α-SnS, molybdenum at the tin position (MoSn), 1 in 16 by r²SCAN → energy of substitution 1.9 eV
Lu₂Ir₂O₇ (Fd3̄m, #227), nitrogen at the oxygen position (NO) (next to 4 Lu), 1 in 28 by MACE-MPA-0 (machine-learned potential) → energy of substitution 4.8 eV
scrutinyite (PbO₂), silicon at the lead position (SiPb), 1 in 8 by LDA (remark: doubtful: it includes the strain energy of another functional's geometry) → energy of substitution -4.8 eV
Ti₈Co₃Ag (P4/mmm, #123), copper at the silver position (CuAg), 1 in 4 by r²SCAN (remark: doubtful) → energy of substitution 0.0 eV
Sr2PbO4-type Cd₂SnO₄, hydrogen at the oxygen position (HO) (4-fold site), 1 in 16 by PBEsol → energy of substitution 3.8 eV
Pt₉Zn₂Sn (P4/mmm, #123), nickel at the platinum position (NiPt) (site 1 of 4), 1 in 18 by MACE-MPA-0 (machine-learned potential) → energy of substitution 0.1 eV
MnTiVSe₄ (P1, #1), cadmium at the titanium position (Cd_Ti), 1 in 4 by LDA (remark: doubtful: it includes the strain energy of another functional's geometry) → energy of substitution 3.1 eV
infinite-layer SrCuO2 (P4/mmm), Gd substituting for Sr, 1 in 8 by r²SCAN (remark: doubtful) → energy of substitution -2.5 eV